Relaxed structures from a DFT study of interstitial H in Al8SbAs7 (F-43m)

They can include metastable forms and reference structures, such as a clean host or a free molecule. Learned potentials proposed many of the starting structures, and made any amorphous part.

A periodic cell (Al64As56HSb8, charge +1), relaxed in r2SCAN with forces of up to 0.13 eV/Å left:
129
Lattice="-11.485 0 11.485 0 11.485 11.485 -11.485 11.485 0" pbc="T T T"
As -5.7 2.915 2.81
As -8.596 5.756 2.847
As -0.007 2.871 2.87
As -2.879 5.741 2.872
As -11.474 8.606 2.87
As -5.751 8.614 2.87
As -8.616 11.48 2.869
Al -4.294 4.321 4.329
Al -7.173 7.184 4.311
Al -10.055 10.058 4.305
Al -12.911 12.914 4.303
As -2.862 2.873 5.732
Sb -11.458 5.715 5.747
As -5.745 5.747 5.745
As -14.339 8.594 5.745
As -8.615 8.616 5.731
As -2.875 8.617 5.746
As -11.487 11.485 5.737
As -8.614 14.355 5.744
Sb -17.189 11.446 5.765
As -8.784 3.047 5.953
Al -4.306 7.182 7.177
Al -9.99 7.252 7.233
Al -7.236 9.992 7.231
Al -12.918 10.059 7.166
Al -10.053 12.918 7.166
Al -15.721 13.007 7.235
Al -12.975 15.741 7.236
Al -7.143 4.407 7.276
As -8.613 0.005 8.619
As -5.751 2.871 8.621
As -2.872 5.747 8.611
As -14.356 5.754 8.604
As -17.225 8.622 8.603
As -11.499 8.614 8.605
As -5.739 8.616 8.611
As -0.008 8.611 8.611
As -14.367 11.481 8.602
As -8.614 11.488 8.605
As -2.875 11.479 8.61
As -11.482 14.354 8.605
As -5.747 14.354 8.606
As -11.523 2.888 8.657
As -8.634 5.78 8.659
Al -7.227 7.259 10.011
Al -9.993 9.991 9.974
Al -4.308 10.05 10.048
Al -7.17 12.912 10.036
Al -12.987 12.984 9.977
Al -15.727 15.739 9.995
Al -10.061 15.803 10.035
Al -10.063 4.319 10.079
Al -12.922 7.179 10.052
Al -15.802 10.059 10.051
Al -18.664 12.921 10.067
Al -12.918 18.659 10.051
As -14.355 2.887 11.485
As -8.618 2.872 11.484
Sb -17.221 5.754 11.466
As -11.496 5.752 11.494
As -20.095 8.616 11.485
As -14.362 8.617 11.476
As -8.632 8.611 11.485
As -2.872 8.611 11.477
As -17.23 11.485 11.485
Sb -11.499 11.476 11.465
As -5.742 11.483 11.478
As -14.36 14.35 11.486
As -8.615 14.356 11.451
Sb -17.228 17.225 11.488
As -11.485 17.224 11.479
Sb -11.485 22.967 11.485
Al -12.918 4.316 12.924
Al -10.059 7.175 12.924
Al -7.169 10.024 12.879
Al -18.663 10.057 12.917
Al -15.801 12.918 12.917
Al -4.28 12.911 12.878
Al -10.006 12.993 12.927
Al -7.25 15.746 12.929
Al -12.925 15.799 12.9
Al -10.057 18.666 12.899
Al -15.737 7.243 12.977
Al -12.986 9.994 12.977
Al -21.479 12.978 12.981
Al -18.723 15.733 12.981
Al -15.727 18.717 12.976
Al -12.974 21.467 12.974
As -5.749 8.61 14.348
As -8.665 11.44 14.293
As -2.868 11.488 14.347
As -11.5 14.337 14.332
As -8.616 5.746 14.355
As -11.488 8.617 14.357
As -14.359 11.49 14.355
As -17.225 14.355 14.354
As -14.352 17.215 14.355
Al -6.989 12.725 15.424
Al -10.011 15.753 15.639
Al -12.985 7.24 15.735
Al -15.736 9.992 15.731
Al -18.724 12.98 15.73
Al -21.476 15.731 15.732
Al -12.963 18.704 15.725
Al -15.701 21.443 15.711
Al -10.066 10.033 15.813
Al -12.927 12.914 15.796
Al -15.8 15.795 15.791
Al -18.657 18.651 15.788
H -7.719 13.488 16.941
Sb -11.487 5.743 17.22
As -8.617 8.602 17.215
Sb -17.23 11.485 17.222
As -11.488 11.486 17.228
As -14.36 14.355 17.216
As -17.229 17.226 17.222
Al -12.924 10.049 18.662
Al -15.735 12.977 18.716
Al -12.994 15.73 18.717
Al -18.66 15.794 18.652
Al -21.483 18.716 18.721
Al -15.802 18.658 18.651
Al -18.748 21.462 18.719
Al -10.145 12.886 18.757
As -20.097 17.222 20.09
Al -13.002 12.969 21.494
Al -15.734 15.736 21.46
Al -18.727 18.728 21.462
Al -21.482 21.468 21.478

A periodic cell (Al32As28HSb4, charge +1), relaxed in r2SCAN with forces of up to 0.60 eV/Å left:
65
Lattice="0 11.485 0 -11.485 0 0 0 0 11.485" pbc="T T T"
Al -7.46 10.325 1.15
Al -4.314 1.449 1.439
Al -1.417 4.285 1.422
Al -4.147 7.146 1.448
Al -10.086 7.161 1.44
Al -10.021 1.521 1.477
Al -7.242 4.252 1.482
Al -1.491 9.992 1.482
H -6.176 9.38 2.138
As -8.66 0.025 2.887
As -2.868 0.006 2.853
As -5.743 2.882 2.858
As -0.009 2.868 2.874
As -8.63 5.74 2.859
As -2.829 5.694 2.883
As -0.009 8.609 2.863
As -5.514 8.398 3.084
Al -7.223 1.507 4.237
Al -1.434 1.428 4.306
Al -9.997 4.239 4.25
Al -4.306 4.292 4.308
Al -1.477 7.22 4.254
Al -10.088 10.036 4.31
Al -4.14 10.025 4.34
Al -7.247 7.112 4.367
As -0.005 -0.001 5.739
As -8.607 2.867 5.737
As -2.872 2.861 5.733
Sb -11.479 5.731 5.746
As -5.731 5.73 5.74
As -8.633 8.618 5.735
Sb -5.75 11.483 5.729
As -2.823 8.589 5.788
Al -10.059 1.434 7.161
Al -4.25 1.486 7.227
Al -1.498 4.24 7.232
Al -7.18 4.307 7.169
Al -9.997 7.225 7.239
Al -4.308 7.164 7.18
Al -7.241 9.992 7.223
Al -1.414 10.054 7.192
As -8.618 0.005 8.595
As -11.482 2.867 8.606
As -5.739 2.883 8.591
As -8.609 5.736 8.611
As -2.873 5.739 8.611
As -5.741 8.615 8.593
As -0.006 8.603 8.609
As -2.874 11.478 8.609
Al -7.19 1.468 10.004
Al -1.499 1.494 9.983
Al -4.252 4.248 9.987
Al -10.061 4.31 10.042
Al -7.222 7.237 9.968
Al -1.434 7.166 10.043
Al -10.019 9.999 9.957
Al -4.314 10.037 10.026
As -5.727 0.047 11.43
Sb -0.004 0.002 11.475
As -8.617 2.877 11.468
As -2.876 2.868 11.482
Sb -5.749 5.747 11.478
As -0.007 5.736 11.476
As -8.658 8.586 11.452
As -2.865 8.622 11.465

A periodic cell (Al64As56HSb8, charge +1), relaxed in r2SCAN with forces of up to 0.10 eV/Å left:
129
Lattice="-11.485 0 11.485 0 11.485 11.485 -11.485 11.485 0" pbc="T T T"
As -2.876 2.874 0.003
Sb -5.752 5.748 0.003
As -2.875 0.008 2.869
As -5.738 2.87 2.869
As -0.008 2.877 2.881
As -2.822 5.694 2.897
As -8.658 11.523 2.893
As -5.492 8.387 3.109
Al -4.307 4.289 4.313
Al -10.086 10.041 4.312
Al -12.92 12.913 4.309
Al -7.238 7.105 4.382
Sb -5.743 0.005 5.737
As -8.616 2.876 5.741
As -14.361 8.618 5.745
As -8.625 8.626 5.739
As -11.488 11.485 5.745
Sb -5.752 11.484 5.74
As -14.351 14.349 5.743
As -8.609 14.352 5.748
As -5.726 5.727 5.758
As -2.82 8.587 5.794
Sb -11.468 17.216 5.753
Al -7.185 4.311 7.176
Al -10.004 7.237 7.238
Al -4.307 7.172 7.197
Al -7.236 9.991 7.245
Al -12.921 10.052 7.174
Al -10.052 12.916 7.175
Al -15.732 12.975 7.235
Al -12.976 15.73 7.24
As -11.484 2.876 8.609
As -5.739 2.887 8.598
As -8.617 5.744 8.608
As -14.361 5.751 8.613
As -11.491 8.619 8.613
As -5.738 8.615 8.615
As -0.009 8.602 8.608
As -14.358 11.478 8.618
As -8.613 11.49 8.613
As -2.875 11.482 8.612
As -11.478 14.353 8.615
As -5.749 14.356 8.615
As -14.351 17.226 8.621
As -8.61 17.22 8.617
Al -10.062 4.322 10.043
Al -12.912 7.176 10.043
Al -7.241 7.24 9.989
Al -15.801 10.04 10.03
Al -9.988 9.99 9.99
Al -18.674 12.964 10.008
Al -12.978 12.978 9.991
Al -15.733 15.735 9.996
Al -4.314 10.059 10.054
Al -7.173 12.917 10.053
Al -10.052 15.794 10.054
Al -12.92 18.66 10.059
As -17.218 11.536 11.436
As -8.66 20.072 11.446
As -8.62 2.883 11.471
As -11.486 5.748 11.481
Sb -5.744 5.747 11.479
As -14.349 8.626 11.473
As -8.614 8.615 11.488
As -2.876 8.615 11.476
Sb -11.481 11.487 11.482
As -5.745 11.486 11.484
Sb -0.008 11.49 11.48
As -14.358 14.351 11.491
As -8.613 14.356 11.479
As -11.488 17.223 11.484
Al -18.959 10.335 12.631
Al -12.898 4.295 12.904
Al -15.623 7.144 12.938
Al -10.051 7.176 12.912
Al -7.176 10.056 12.915
Al -15.799 12.94 12.933
Al -4.314 12.917 12.912
Al -12.922 15.796 12.92
Al -10.087 18.656 12.931
Al -12.964 9.992 12.979
Al -21.508 13.017 12.964
Al -9.989 12.98 12.98
Al -18.728 15.747 12.971
Al -7.236 15.725 12.979
Al -15.738 18.727 12.978
Al -12.993 21.483 12.972
H -17.71 9.369 13.625
As -14.346 11.497 14.347
As -8.624 17.23 14.345
As -8.615 5.75 14.355
As -11.473 8.614 14.356
As -5.75 8.616 14.354
As -8.614 11.481 14.355
As -17.224 14.376 14.351
As -11.49 14.357 14.351
As -14.361 17.225 14.352
As -11.499 20.101 14.352
Al -12.946 7.23 15.74
Al -18.702 13.005 15.73
Al -7.241 12.981 15.729
Al -21.465 15.733 15.732
Al -10.003 15.732 15.734
Al -12.992 18.72 15.735
Al -15.738 21.478 15.728
Al -15.618 10.038 15.834
Al -10.05 10.058 15.794
Al -12.911 12.93 15.797
Al -15.793 15.807 15.799
Al -18.659 18.663 15.792
As -8.615 8.615 17.219
As -11.484 11.488 17.223
As -14.361 14.357 17.219
As -17.232 17.23 17.225
Sb -11.492 17.229 17.225
Al -10.061 12.929 18.65
Al -15.794 18.657 18.648
Al -12.896 10.069 18.678
Al -15.735 12.986 18.721
Al -12.986 15.736 18.72
Al -18.654 15.797 18.658
Al -21.465 18.723 18.722
Al -18.728 21.485 18.708
As -8.619 11.498 20.088
As -17.225 20.103 20.079
Al -18.703 18.724 21.449
Al -21.508 21.492 21.439
Al -12.988 12.989 21.467
Al -15.736 15.736 21.471

A periodic cell (Al64As56HSb8, charge -1), relaxed in r2SCAN:
129
Lattice="-11.485 0 11.485 0 11.485 11.485 -11.485 11.485 0" pbc="T T T"
As -8.615 8.61 0.004
As -2.871 0.005 2.877
As -5.742 2.87 2.872
As -8.616 5.744 2.872
As -2.845 5.681 2.885
As -11.481 8.615 2.877
As -5.806 8.641 2.891
As -8.617 11.489 2.879
As -11.482 14.355 2.877
Al -4.309 4.304 4.308
Al -7.186 7.178 4.309
Al -10.053 10.058 4.317
Al -12.914 12.92 4.317
Sb -5.746 0.001 5.748
As -8.614 2.872 5.745
As -2.867 2.876 5.742
Sb -11.484 5.739 5.747
As -5.743 5.744 5.739
As -8.611 8.619 5.742
As -11.48 11.491 5.75
Sb -0.02 5.758 5.75
As -14.358 8.614 5.754
As -2.874 8.614 5.76
Sb -5.732 11.469 5.758
As -8.616 14.356 5.761
Al -7.172 4.313 7.172
Al -9.983 7.245 7.233
Al -4.308 7.179 7.173
Al -12.915 10.057 7.179
Al -10.052 12.921 7.196
Al -15.725 12.987 7.234
Al -7.249 10.005 7.256
Al -12.966 15.726 7.253
As -8.616 0.003 8.613
As -11.482 2.869 8.612
As -5.745 2.874 8.614
As -8.611 5.739 8.613
As -2.873 5.747 8.617
As -11.471 8.619 8.602
As -5.739 8.613 8.617
As -0.005 8.613 8.616
As -14.35 11.497 8.606
As -8.637 11.486 8.648
As -2.873 11.48 8.617
As -11.486 14.335 8.647
As -5.746 14.376 8.648
As -8.596 17.226 8.647
Al -12.903 7.161 9.998
Al -7.236 7.242 9.993
Al -10.044 10.021 10.049
Al -15.807 10.065 10.004
Al -15.727 15.733 9.994
Al -10.053 4.312 10.051
Al -4.314 10.056 10.057
Al -18.657 12.916 10.053
Al -12.947 12.926 10.051
Al -7.186 12.926 10.062
Al -10.046 15.786 10.061
Al -12.916 18.659 10.056
As -14.352 8.608 11.317
As -8.613 2.871 11.48
As -11.486 5.743 11.477
As -8.612 8.616 11.487
As -2.872 8.614 11.485
Sb -22.967 11.488 11.488
As -17.225 11.481 11.482
As -5.745 11.487 11.488
As -14.353 14.356 11.489
As -8.615 14.355 11.499
As -2.874 14.353 11.487
Sb -17.23 17.224 11.49
As -11.483 17.225 11.487
Sb -17.111 5.855 11.626
Sb -11.606 11.361 11.628
Al -12.911 4.296 12.914
Al -10.038 7.168 12.913
Al -18.676 10.06 12.918
Al -7.178 10.054 12.921
Al -15.803 12.934 12.917
Al -4.311 12.92 12.921
Al -12.918 15.795 12.921
Al -10.052 18.661 12.921
Al -10.03 12.943 12.952
Al -21.473 12.983 12.987
Al -18.725 15.731 12.989
Al -7.206 15.767 12.957
Al -15.736 18.721 12.984
Al -12.978 21.479 12.983
Al -15.513 7.46 13.148
Al -13.222 9.752 13.166
H -14.368 8.625 14.137
As -11.421 8.584 14.369
As -5.749 8.612 14.363
As -8.616 11.482 14.355
As -14.387 11.551 14.376
As -17.233 14.357 14.364
As -11.489 14.355 14.355
As -20.099 17.224 14.363
As -14.359 17.222 14.363
Al -13.006 7.264 15.693
Al -15.711 9.969 15.698
Al -7.239 12.979 15.726
Al -9.992 15.732 15.726
Al -12.98 18.722 15.741
Al -15.735 21.477 15.74
Al -10.046 10.05 15.792
Al -12.922 12.928 15.794
Al -18.715 12.971 15.758
Al -21.486 15.742 15.756
Al -15.801 15.795 15.802
Al -18.663 18.656 15.802
As -8.62 8.607 17.227
As -11.488 11.484 17.224
As -14.364 14.351 17.227
As -17.236 17.22 17.236
Al -12.922 10.051 18.659
Al -10.055 12.916 18.656
Al -15.75 12.988 18.739
Al -12.989 15.725 18.718
Al -18.666 15.793 18.681
Al -21.471 18.707 18.737
Al -15.8 18.657 18.663
Al -18.73 21.466 18.719
As -14.365 17.212 20.088
As -17.241 20.09 20.091
Al -12.984 12.979 21.476
Al -15.763 15.783 21.532
Al -18.672 18.691 21.534
Al -21.475 21.47 21.477

A periodic cell (Al32As28HSb4, charge -1), relaxed in r2SCAN:
65
Lattice="0 11.485 0 -11.485 0 0 0 0 11.485" pbc="T T T"
Sb -11.448 0.002 0.006
As -8.536 2.843 0.039
As -2.825 2.865 0.025
Sb -5.711 5.744 0
As -8.583 8.631 0.037
As -2.817 8.585 0.006
As -5.697 11.451 0.024
Al -4.271 1.417 1.441
Al -1.372 4.325 1.417
Al -10.032 7.128 1.404
Al -9.954 1.495 1.507
Al -7.19 4.246 1.517
Al -4.211 7.221 1.514
Al -7.131 10.033 1.467
Al -1.451 9.977 1.498
As -11.467 2.867 2.872
As -5.687 2.865 2.878
As -8.576 5.746 2.879
As -2.842 5.716 2.89
As -11.443 8.584 2.863
As -5.718 8.573 2.911
As -8.576 11.472 2.873
As -2.836 11.467 2.881
Al -7.199 1.488 4.238
Al -9.965 4.242 4.237
Al -1.397 1.417 4.317
Al -1.467 7.223 4.256
Al -10.023 10.042 4.299
Al -4.219 9.969 4.266
Al -4.321 4.323 4.364
Al -7.122 7.106 4.38
Sb -5.705 0.005 5.747
As -8.621 2.826 5.694
As -2.836 2.867 5.732
As -8.569 8.629 5.723
As -11.462 11.451 5.741
Sb -11.441 5.743 5.753
As -2.862 8.575 5.765
As -5.822 5.606 5.869
Al -10.018 1.427 7.175
Al -4.192 1.485 7.244
Al -1.472 4.247 7.233
Al -4.334 7.107 7.166
Al -9.98 7.303 7.224
Al -7.197 9.992 7.243
Al -1.42 10.034 7.177
Al -7.438 4.07 7.484
As -8.571 0 8.62
As -11.479 2.848 8.582
H -8.55 3.195 8.592
As -2.835 5.746 8.62
As -8.591 5.923 8.638
As -11.478 8.629 8.629
As -5.677 8.629 8.614
As -2.827 11.471 8.623
As -5.645 2.829 8.663
Al -9.807 4.165 9.854
Al -1.46 1.495 9.996
Al -4.191 4.242 10.012
Al -7.179 7.305 10.025
Al -9.952 9.993 9.995
Al -7.124 1.428 10.062
Al -1.361 7.126 10.077
Al -4.253 10.041 10.069
As -11.372 5.651 11.417

A periodic cell (Al32As28HSb4, charge +1), relaxed in HSE06:
65
Lattice="0 11.485 0 -11.485 0 0 0 0 11.485" pbc="T T T"
Sb -5.721 5.693 0.048
As -8.585 8.611 0.004
Al -4.192 1.406 1.332
Al -1.392 4.325 1.417
Al -10.038 7.184 1.426
Al -7.132 10.038 1.417
Al -10.018 1.495 1.479
Al -7.333 4.253 1.486
Al -4.229 7.241 1.492
Al -1.487 9.981 1.492
As -5.534 3.02 2.719
As -8.638 11.446 2.823
As -2.853 0.008 2.87
As -0.002 2.874 2.868
As -8.623 5.76 2.894
As -2.802 5.782 2.851
As -11.461 8.619 2.864
As -5.733 8.607 2.869
H -5.872 1.923 3.795
Al -10.017 4.263 4.245
Al -4.236 9.985 4.232
Al -1.415 1.432 4.309
Al -4.194 4.405 4.337
Al -7.157 7.178 4.316
Al -1.458 7.263 4.262
Al -10.057 10.033 4.319
Al -7.481 1.288 4.454
As -11.468 0.003 5.738
As -2.854 2.87 5.734
As -5.717 5.752 5.738
As -8.602 8.608 5.738
As -2.859 8.629 5.745
As -8.637 2.92 5.78
Sb -11.482 5.749 5.759
Sb -5.718 11.442 5.785
Al -10.056 1.422 7.192
Al -4.237 1.509 7.243
Al -1.487 4.249 7.245
Al -7.132 4.326 7.189
Al -9.975 7.231 7.245
Al -4.289 7.182 7.176
Al -1.413 10.054 7.172
Al -7.24 9.952 7.274
As -8.601 0.003 8.617
As -11.459 2.878 8.606
As -5.733 2.873 8.619
As -8.586 5.737 8.616
As -2.858 5.756 8.614
As -11.472 8.616 8.611
As -5.717 8.59 8.636
As -2.859 11.48 8.598
Al -7.156 1.425 10.048
Al -1.457 1.479 9.962
Al -10.039 4.315 10.042
Al -4.229 4.251 9.984
Al -7.209 7.205 10.021
Al -1.413 7.178 10.049
Al -9.975 9.982 9.995
Al -4.289 10.05 10.045
As -2.8 2.892 11.442
As -5.717 0.003 11.475
As -8.624 2.846 11.465
As -11.453 5.755 11.473
As -2.859 8.611 11.471
Sb -11.482 11.467 11.477

A periodic cell (Al32As28HSb4, charge -1), relaxed in HSE06 with forces of up to 0.10 eV/Å left:
65
Lattice="0 11.485 0 -11.485 0 0 0 0 11.485" pbc="T T T"
As -8.604 8.624 0.012
Al -4.298 1.42 1.427
Al -1.416 4.301 1.416
Al -10.028 7.164 1.419
Al -7.154 10.042 1.425
Al -9.98 1.497 1.49
Al -7.195 4.247 1.461
Al -4.251 7.205 1.459
Al -1.496 9.985 1.5
As -8.587 0 2.849
As -8.597 5.716 2.843
As -11.475 8.595 2.844
As -5.728 2.846 2.868
As -11.479 2.876 2.874
As -2.857 5.721 2.853
As -5.713 8.608 2.851
As -2.885 11.475 2.887
Al -1.464 7.208 4.244
Al -7.189 1.435 4.278
Al -1.425 1.419 4.299
Al -9.99 4.266 4.263
Al -4.292 4.286 4.293
Al -7.147 7.145 4.253
Al -10.046 10.047 4.253
Al -4.293 10.01 4.294
As -8.608 8.585 5.601
As -2.867 2.845 5.728
As -8.594 2.853 5.716
As -5.719 5.731 5.722
As -2.848 8.61 5.713
As -11.463 11.47 5.721
Sb -11.416 5.803 5.798
Sb -5.878 11.338 5.878
Al -7.145 4.268 7.146
Al -4.245 7.144 7.148
Al -10.038 1.432 7.157
Al -4.279 1.435 7.191
Al -1.464 4.241 7.201
Al -1.421 10.04 7.157
Al -9.834 7.337 7.313
Al -7.436 9.716 7.445
H -8.482 8.572 8.508
As -8.617 0.047 8.621
As -2.846 0.002 8.588
As -11.471 2.858 8.595
As -5.715 2.854 8.596
As -8.587 5.65 8.586
As -2.841 5.715 8.601
As -5.584 8.589 8.608
As -0.004 8.62 8.604
Al -7.33 7.365 9.81
Al -7.154 1.433 10.041
Al -1.489 1.499 9.982
Al -10.036 4.278 10.038
Al -4.268 4.27 9.995
Al -1.416 7.164 10.03
Al -9.962 9.982 9.965
Al -4.244 10.049 10.051
Sb -5.812 5.816 11.401
As -8.592 2.86 11.474
As -2.875 2.878 11.48
As -11.461 5.734 11.463
As -2.84 8.594 11.481
Sb -11.479 11.48 11.48
As -5.718 11.47 11.465

A periodic cell (Al32As28HSb4, charge +1), relaxed in DD-RSH-CAM:
65
Lattice="0 11.485 0 -11.485 0 0 0 0 11.485" pbc="T T T"
Sb -5.721 5.691 0.05
As -8.585 8.612 0.004
Al -4.194 1.407 1.333
Al -1.392 4.325 1.417
Al -10.038 7.184 1.426
Al -7.132 10.038 1.417
Al -10.018 1.496 1.479
Al -7.334 4.249 1.489
Al -4.229 7.241 1.492
Al -1.488 9.98 1.492
As -5.537 3.017 2.722
As -8.638 11.447 2.821
As -2.853 0.009 2.87
As -0.002 2.874 2.868
As -8.623 5.761 2.894
As -2.803 5.781 2.851
As -11.46 8.619 2.863
As -5.733 8.608 2.869
H -5.87 1.92 3.798
Al -10.017 4.263 4.245
Al -4.236 9.985 4.231
Al -1.415 1.431 4.309
Al -4.196 4.404 4.336
Al -7.157 7.178 4.316
Al -1.458 7.263 4.262
Al -10.056 10.034 4.319
Al -7.478 1.292 4.451
As -11.468 0.003 5.737
As -2.854 2.87 5.733
As -5.717 5.752 5.738
As -8.602 8.608 5.737
As -2.859 8.629 5.745
As -8.637 2.922 5.779
Sb -11.482 5.749 5.76
Sb -5.718 11.443 5.784
Al -10.056 1.422 7.191
Al -4.236 1.51 7.242
Al -1.487 4.249 7.245
Al -7.132 4.326 7.189
Al -9.975 7.232 7.245
Al -4.289 7.182 7.176
Al -1.413 10.054 7.172
Al -7.24 9.952 7.274
As -8.601 0.004 8.617
As -11.459 2.878 8.606
As -5.733 2.873 8.619
As -8.585 5.737 8.616
As -2.858 5.756 8.614
As -11.472 8.616 8.611
As -5.716 8.59 8.636
As -2.859 11.481 8.598
Al -7.156 1.424 10.048
Al -1.457 1.479 9.961
Al -10.039 4.315 10.042
Al -4.229 4.25 9.984
Al -7.208 7.205 10.022
Al -1.413 7.177 10.049
Al -9.974 9.982 9.994
Al -4.289 10.05 10.045
As -2.8 2.892 11.442
As -5.717 0.003 11.474
As -8.624 2.845 11.464
As -11.453 5.755 11.472
As -2.859 8.611 11.47
Sb -11.482 11.466 11.477

A periodic cell (Al32As28HSb4, charge -1), relaxed in DD-RSH-CAM with forces of up to 0.11 eV/Å left:
65
Lattice="0 11.485 0 -11.485 0 0 0 0 11.485" pbc="T T T"
As -8.604 8.624 0.012
Al -4.298 1.421 1.428
Al -1.416 4.301 1.417
Al -10.028 7.163 1.419
Al -7.153 10.042 1.425
Al -9.979 1.497 1.49
Al -7.194 4.248 1.461
Al -4.252 7.204 1.458
Al -1.497 9.985 1.5
As -8.587 0 2.849
As -8.597 5.716 2.843
As -11.475 8.595 2.844
As -5.728 2.846 2.868
As -11.479 2.876 2.874
As -2.857 5.722 2.853
As -5.712 8.608 2.851
As -2.885 11.474 2.887
Al -1.463 7.208 4.244
Al -7.188 1.433 4.28
Al -1.425 1.419 4.299
Al -9.991 4.266 4.264
Al -4.292 4.285 4.293
Al -7.147 7.144 4.252
Al -10.047 10.048 4.252
Al -4.295 10.011 4.296
As -8.608 8.586 5.599
As -2.867 2.845 5.729
As -8.594 2.853 5.715
As -5.719 5.731 5.722
As -2.848 8.61 5.712
As -11.463 11.47 5.721
Sb -11.413 5.806 5.8
Sb -5.882 11.334 5.883
Al -7.144 4.267 7.146
Al -4.244 7.143 7.147
Al -10.038 1.432 7.156
Al -4.28 1.433 7.19
Al -1.463 4.241 7.2
Al -1.422 10.04 7.157
Al -9.832 7.339 7.315
Al -7.439 9.713 7.448
H -8.482 8.571 8.508
As -8.617 0.047 8.621
As -2.846 0.002 8.588
As -11.471 2.859 8.594
As -5.714 2.854 8.596
As -8.587 5.649 8.585
As -2.841 5.714 8.601
As -5.582 8.589 8.608
As -0.004 8.62 8.604
Al -7.332 7.367 9.808
Al -7.154 1.434 10.041
Al -1.489 1.499 9.981
Al -10.036 4.278 10.039
Al -4.268 4.271 9.996
Al -1.416 7.164 10.03
Al -9.961 9.982 9.964
Al -4.243 10.05 10.052
Sb -5.815 5.82 11.398
As -8.592 2.86 11.474
As -2.875 2.878 11.48
As -11.461 5.734 11.463
As -2.84 8.593 11.481
Sb -11.479 11.479 11.479
As -5.718 11.47 11.465
